Task: estimate the r2SCAN+D3(BJ)-ATM result for a neutral S vacancy (site 2 of 5) in Hf4TiS10 (P-3m1) (45-atom cell, from the pure elements).
Answer: E$_f$ 1.79 eV

Q: What does PBEsol give for the Y$_3$Se$_2$(11$\bar{2}$0) surface (R$\bar{3}$m, No. 166) (7.8 Å film)?
A: The average DOS within approximately ±0.2 eV of the Fermi level is 0.943 states/eV per atom.

Q: What does optB88-vdW give for TlInZrBr$_6$ (R3, No. 146)?
A: The formation enthalpy is -1.60 eV/atom.

Task: estimate the SevenNet-l3i5 (machine-learned potential) result for the InBi(100) surface (P4/nmm, No. 129) (12.2 Å film).
Answer: surface energy σ 0.31 J m-2